{"formula": "NiO8Cl2", "case": "sheet, +1% biaxial strain in its plane", "xc": "MACE-MPA-0 (machine-learned potential)", "energy relative to the unstrained cell [meV/atom]": 0.594, "mean in-plane stress, positive in tension [N/m]": 0.512}
{"formula": "Cu4S2TeSe", "sg": "P-6m2", "xc": "DFT (PBE)", "computed band gap [eV]": 0.00}
{"formula": "Zn4CdSe5", "sg": "I-4m2", "xc": "DFT (r2SCAN)", "mean electron effective mass [electron masses]": 0.11}
{"formula": "ZrHfMg2Si2", "sg": "P-3m1", "xc": "SevenNet-l3i5 (machine-learned potential)", "elastic constant C44 [GPa]": 45.18}